Calculated properties

otherwise hydrogen-covered silicon (111) surface, reaction AsH3(g) → AsH2* + H* (dissociative adsorption) at two neighbouring top atoms (bare Si and bare Si), slab model with a 1.15 nm² lateral cell | r2SCAN+rVV10 | R(As-Si) in the transition-state geometry, new bond: 2.40 Å | R(H-Si) in the transition-state geometry, new bond: 2.48 Å | R(As-H) in the transition-state geometry, bond broken: 1.55 Å | lower limit of the transition-state imaginary frequency: 46 cm⁻¹
bare Ru(0001), reaction [C2H5O]* + Ru(chd)(CO)3 → [C2H5O]Ru(chd)(CO)2* + CO (Ru(chd)(CO)3 = tricarbonyl(1,3-cyclohexadiene)ruthenium) at a full inhibitor layer of ethanol (bound by EtOH → C2H5O* + ½ H2; 5.7 per nm²), less one molecule per cell,, 1.57 nm² cell, gas at 10 Pa | transition-state theory on r2SCAN+rVV10 (remark: not checked against measurements; from a constrained structure, not a true saddle; the top may be a constrained point on the way into the layer; with estimated vibrations) | log10 of the first-order pre-exponential factor for reaction of the adsorbed species in s⁻¹ at 250 °C: 12.1 | log k (base 10, k in s⁻¹) for the surface reaction from the adsorbed state at 250 °C: 2.2
the reaction CNH* → CN* + H* on Ni-terminated δ-Ni2Si(100) (axes b < a < c) | RPBE//rev-vdW-DF2 | activation energy from the adsorbed reactant: 0.88 eV
one W atom on free-standing monolayer 1H-NbS2 with two S vacancies, one in each face and as close as they can be, where it lands | rev-vdW-DF2 | net Bader charge of W: 0.19 e | shortest W-S distance: 2.41 Å | shortest W-Nb distance: 2.50 Å